Computed values

According to r2SCAN, Ga₃N₂P (C2) has an a of 10.72 Å, a b-axis lattice constant of 4.802 Å, a c-axis length of 6.847 Å, a ρ_calc of 5.324 g/cm³, a mean nearest-neighbor separation of 2.029 Å and a lattice parameter β (conventional cell) of 108.4 °.

According to r2SCAN, FePdNi (I4mm) has an a of 2.657 Å and a c-axis length of 10.71 Å.